When In2Zr3HfMg2 (Fmmm) is calculated with r2SCAN+SOC (remark: doubtful: it includes the strain energy of another functional's geometry), the mixing energy relative to MgZr2In and MgHf2In in the P4/mmm structure is -1.055 meV atom⁻¹.